Calculated properties

PET-OMAD-S (machine-learned potential) run on Ag2AsS3 [#44] finished: V/N = 21.6 Å³ per atom